{"compound": "monoclinic ZrO2", "space_group": "P21/c", "system": "Cl on O's site, charge +1, on the O site with 3 Zr at 2.05 to 2.16 Å, atom: Zr with 6 O at 2.04 to 2.25 Å and 1 Cl at 2.63 Å, 2.6 Å from the defect", "method": "r2SCAN ΔSCF", "remark": "such values missed their lab check, which had only other elements", "core-level Zr 3d binding-energy shift (relative to the perfect crystal) [eV]": 0.33, "initial-state part of the Zr 3d shift (relative to the perfect crystal) [eV]": 0.40, "final-state (screening) part of the Zr 3d shift (relative to the perfect crystal) [eV]": -0.07}
{"compound": "ordered Hf0.5Zr0.5O2", "space_group": "Pc", "system": "Y at the Hf position (Y_Hf), polar orthorhombic phase, Hf and Zr in alternate (001) planes, charge -1, atom: Zr with 7 O at 2.04 to 2.31 Å, 3.7 Å from the defect", "method": "PBEsol ΔSCF on r2SCAN geometries", "remark": "such values missed their lab check, which had only other elements", "core-level Zr 3d binding-energy shift (relative to the perfect crystal) [eV]": -0.24}